Crystal	Symmetry	System	Theory	Remark	Result
ZrHf$_{2}$S$_{4}$Te$_{2}$	C2/m	isolated sheet, 1L nanosheet	HSE12s+SOC	-	calculated E$_{g}$ (direct) 0.677 eV
Cu$_{2}$AgNi(100) surface	I4/mmm	film thickness 3.7 Å	r2SCAN+rVV10	doubtful	work function Φ 4.6 eV
MnCs$_{2}$Br$_{6}$(111) surface	Fm$\bar{3}$m	film thickness 12.2 Å	PBEsol+U	-	net spin moment 0.3 μB/atom
Al$_{2}$Hf$_{3}$	-	(100) thin film, thickness: approx. 11 Å	DFT-PBEsol	-	N(E) within ~0.2 eV of E$_{F}$ 1.121 states/eV per atom
Mg$_{5}$CdTe$_{6}$	Cm	-	DFT-r2SCAN	-	density ρ 4.070 g/cc; average nearest-neighbor distance ⟨d$_{NN}$⟩ 2.799 Å; cell length a 23.79 Å; b-axis lattice constant 4.585 Å; unit-cell parameter c 7.478 Å; conventional-cell β 90.01 °
ZrY$_{5}$Sb$_{6}$(010) surface	C2/m	film thickness 19.3 Å	DFT-HSE06	doubtful: it includes the strain energy of another functional's geometry	surface energy σ 1.1 J/m^2
Ti$_{2}$NaCl$_{6}$	P$\bar{3}$1m	neutral O interstitial defect, 27-atom host supercell, chemical potentials taken from the elemental phases	MACE-MPA-0 (machine-learned potential)	-	energy of formation -3.4 eV
TiTa2WN4	P3m1	-	DFT-HSE06	-	elastic constant C$_{33}$ 838.1 GPa; elastic constant C$_{44}$ 236.6 GPa; Poisson's ratio (Voigt–Reuss–Hill average) 0.205
Cd2ZnS3	Pmn21	(010) surface, 12.1 Å film	HSE03	-	valence band maximum below the vacuum level 6.4 eV
VNb$_{2}$CN$_{2}$	P3m1	S-on-C substitution (6-fold site), 1/8 substitution	r2SCAN+SOC	doubtful: it includes the strain energy of another functional's geometry	substitution energy E$_{sub}$ 1.4 eV
ScMg$_{4}$Se$_{5}$	I4/mmm	Ca-on-Mg substitution (site 2 of 2), 1/20 substitution	DFT-HSE06	doubtful: it includes the strain energy of another functional's geometry	substitution energy E$_{sub}$ -1.5 eV
full-Heusler Co$_{2}$MnSi	-	Ge-on-Mn substitution, 1/8 substitution	MS-B86bl	-	N(E) within ~0.4 eV of E$_{F}$ 0.290 states/eV per atom; spin polarization near the Fermi level 94.39 %; total spin moment per cell 37 Bohr magnetons; highest spin moment of any atom 3.122 Bohr magnetons